With PBEsol+SOC, we obtain for delta-Ni2Al3 (No. 164) a density of states within about 0.4 eV of the Fermi energy of 0.286 states/eV per atom.

With MACE-MPA-0 (machine-learned potential), we obtain for tetragonal YV2Al4 (No. 139) a lowest zone-centre optic mode frequency (negative when imaginary) of 130.9 cm⁻¹.

Calculations on tetragonal CaGaAlS4 (No. 125) with hybrid DFT (HSE06) yield a calculated minimum vertical band gap of 3.797 eV and a hole effective mass (harmonic mean over directions) of 0.756 m_e.

With SevenNet-0 (machine-learned potential), we obtain for hexagonal Zr3Ta3SiAs2 (No. 189) a lowest zone-centre optic mode frequency (negative when imaginary) of 85.93 cm⁻¹.

When ZnSiO3 (phase not stated) is measured, the formation enthalpy is -1260 kJ/mol (298 K). With RPA@r2SCAN, we obtain for ZnSiO3 (Amm2) an E_f of -2.4 eV per atom.

With hybrid DFT (HSE06), we obtain for cubic Ir7Zn (No. 225) a lowest zone-centre optic mode frequency (negative when imaginary) of 98.54 cm⁻¹.

Calculations on Ag2CdZrS4 (I-42m) (-1.5% biaxial strain in the (100) plane, other dimensions held) with mBEEF yield a ΔE vs. the undeformed cell of 4.377 meV atom⁻¹ and an average of the two in-plane principal stresses (tension taken as positive) of -1.669 GPa.

With DFT (LDA), we obtain for tetragonal VTl2F4 (No. 139) ((001) in-plane biaxial strain of +0.8%) a density of states within about 0.2 eV of the Fermi energy of 0.402 states/eV per atom, a spin polarisation of the electronic states near the Fermi level of 82.09 % and a max. atomic spin moment ms of 2.842 μB.

Calculations on orthorhombic Zr2TaIr (No. 65) with BEEF-vdW yield a cell volume per atom of 19 Å3/atom.

Calculations on cubic Li2AgSn (No. 216) with DFT (PBEsol) yield a C44 of 50.32 GPa and a Poisson's ratio (Voigt–Reuss–Hill average) of 0.287.

Calculations on InAlB2N4 (Pm) (-2.25% uniaxial strain along [001]) with MS1 yield a cell volume per atom of 9 Å3/atom.

With hybrid DFT (HSE06), we obtain for orthorhombic ordered In0.4Al0.6As0.4Sb0.6 (No. 44) an average electron effective mass of 0.09 m_e.

With DFT (PBEsol), we obtain for orthorhombic CsTlInNbTe4 (No. 23) a cell volume per atom of 37 Å3/atom.

With DFT (r2SCAN), we obtain for orthorhombic WNi2 (No. 71) an electron-phonon resistivity at 300 K of 15 μΩ cm.

Calculations on orthorhombic MgYNO (No. 26) with hybrid DFT (HSE06) yield a Debye temperature ΘD from the average sound velocity of 460.2 K.

With r2SCAN+D3(BJ)-ATM, we obtain for hexagonal Ba3B2Hf3O12 (No. 189) a cell volume per atom of 14 Å3/atom.

Calculations on tetragonal CaAlSb (No. 139) with PET-OMAD-S (machine-learned potential) yield a cell volume per atom of 24 Å3/atom.

Calculations on CaMgNi4 (F-43m) with HSEsol (remark: doubtful: a missing or small moment may come from starting with too little spin, or none) yield a density of states within about 0.2 eV of the Fermi energy of 0.671 states/eV per atom.

Calculations on orthorhombic ordered BaHf0.5Zr0.5Au2Ga2 (No. 44) with hybrid DFT (HSE06) yield a density of states within about 0.4 eV of the Fermi energy of 0.339 states/eV per atom and a mixing enthalpy with respect to P-6m2 BaHfAu2Ga2 and P-6m2 BaZrAu2Ga2 of -0.082 meV atom⁻¹.

Calculations on rhombohedral MgPb4S5 (No. 166) with MACE-MPA-0 (machine-learned potential) yield a B0 of 53 GPa.

With HSE12s, we obtain for BaGeN (R-3m) a density of states within about 0.2 eV of the Fermi energy of 0.921 states/eV per atom.

With r2SCAN+rVV10, we obtain for hexagonal CrSnO2 (No. 194) ((11-20) in-plane biaxial strain of +0.75%) a calculated energy band gap of 0.0 eV.

Calculations on rhombohedral Sc2In2S (No. 166) ([11-20] axis strained uniaxially by -1%) with DFT (r2SCAN) yield a lowest zone-centre optic mode frequency (negative when imaginary) of 51.10 cm⁻¹.

With SOGGA11, we obtain for hexagonal LiSrAs (No. 194) a lowest zone-centre optic mode frequency (negative when imaginary) of -176.4 cm⁻¹, an optical absorption threshold at 10 per micron of 2.368 eV, an optical reflectance for 589 nm light of 33.69 %, a n(589 nm) of 3.752, an Im(ñ) at 589 nm of 0.222 and a n(193 nm) of 1.193.